r²SCAN predicts that RuGe2 (space group I4/mmm) has a total magnetic moment per atom of 0.25 μB/atom.